r2SCAN run on trigonal Cd3S4Te2Zn3 (space group P3m1, No. 156), Ag substitutional on Zn (site 3 of 3), 1 out of 12 (remark: doubtful: the moment doesn't fit the electron count, so bands are partly filled on this k-mesh) finished: total magnetic moment per cell = 0.556 Bohr magnetons, highest spin magnetic moment among all atomic sites = 0.094 Bohr magnetons
PBEsol run on Cd5SSe4 (space group I-4), (100) surface, 14.3 Å film finished: conduction band minimum below the vacuum level = 4.92 eV
GAM run on tetragonal In2Mg9Sn (space group P4/mmm, No. 123), neutral vacancy on the Mg sublattice (site 4 of 4), 24-atom host supercell, chemical potentials taken from the elemental phases finished: formation energy E_f = 1.41 eV
BEEF-vdW run on orthorhombic Ge2LaNiRu (space group F222, No. 22) finished: N(E) within ~0.4 eV of E_F = 0.700 states/eV per atom
LDA run on L12 GeNi3, Pd substitutional on Ge, 1 out of 8 (remark: doubtful: it includes the strain energy of another functional's geometry) finished: ΔE_sub = 2.27 eV
HSE06 run on monoclinic O6SnV2 (space group Cm, No. 8) finished: mean atomic volume = 11.1 Å3/atom
HSE06 run on AuGeLa, film, in (11-20) orientation,, around 9 Å in thickness, indices relative to the ordered structure's axes, outermost Au exchanged for Cd finished: calculated bandgap energy = 0.00 eV
PBEsol run on La6Ge3I5 (space group P-1), Cl substituting for I (site 2 of 3), 1 in 10 finished: ΔE_sub = -0.79 eV
r2SCAN run on rhombohedral GaLa4Zn3 (space group R-3m, No. 166) finished: K_0 = 50 GPa
PET-OMAD-S (machine-learned potential) run on Ba2Ag4Zn3Ga (space group C222), Pt substituting for Ag (site 1 of 3), 1 in 12 (remark: doubtful) finished: ΔE_sub = -0.85 eV
r2SCAN run on trigonal Ga3Ge2O14Sr3Ta (space group P321, No. 150), Fe substitutional on Ge, 1 out of 4 finished: total magnetic moment per cell = 4 Bohr magnetons, highest spin magnetic moment among all atomic sites = 2.985 Bohr magnetons
HSE06 run on orthorhombic Cu4In3Pb3Ti6 (space group Amm2, No. 38) finished: N(E) within ~0.4 eV of E_F = 0.396 states/eV per atom